compound & symmetry & functional & remark & formation energy [eV per atom] \\
\hline
orthorhombic zinc orthovanadate (Zn$_3$V$_2$O$_8$) & Cmce, #64 & mBEEF & doubtful: it includes the strain energy of another functional's geometry & -2.11 \\
orthorhombic La$_3$LuNi$_4$Sn$_2$ & Amm2, #38 & PET-OMat-S (machine-learned potential) & - & -0.55 \\
trigonal Sr$_2$PtIn$_6$ & P-3m1, #164 & r2SCAN & - & -0.52 \\
TlMnSbI6 & P312 & r²SCAN+rVV10 & doubtful: it includes the strain energy of another functional's geometry & -0.83 \\
hexagonal BaAl$_3$GaO$_7$ & P6$_3$, #173 & PBEsol & - & -2.85 \\
monoclinic Y$_4$In$_2$O & P2$_1$/m, #11 & GAM & doubtful: it includes the strain energy of another functional's geometry & -0.85 \\
monoclinic La$_3$Al$_3$TlSn$_2$ & Cm, #8 & PBEsol & - & -0.55 \\
orthorhombic In$_3$AlSb$_2$As$_2$ & Amm2, #38 & r2SCAN & - & -0.30 \\